Calculations on the etch step (*O)2SiF2 + HF(g) + NH3(g) → (*O)SiF3 + *OH + NH3(g) (HF breaking the Si-O back bond, with NH3 as the proton's relay) on amorphous SiO₂ with a surface OH concentration of 4.1 × 10¹⁴ cm⁻² (1.45 nm² cell, Si site starting with 1.58 and 1.58 Å bonds to F and 1.59 and 1.61 Å bonds to O) with r2SCAN+rVV10 (remark: a proton is already shared or passed in the adsorbed state; one patch of a glass that a learned potential made; one site of one small amorphous model; the reference surface relaxed to a lower form; the surface is metastable, as it has a lower form) yield a zero-point correction to the co-adsorption energy of both molecules before reaction of 0.19 eV.

Calculations on the etch step (*N)2SiF2 + HF(g) + NH3(g) → (*N)SiF3 + *NH + NH3(g) (HF breaking the Si-N back bond, with NH3 as the proton's relay; once the site has reacted with 1 HF) on β-Si3N4(10-10) with 4.5 NH2 and 4.5 NH per nm² (1.32 nm² cell) with r2SCAN+rVV10 (remark: a proton is already shared or passed in the adsorbed state) yield a zero-point correction to the co-adsorption energy of both molecules before reaction of 0.17 eV.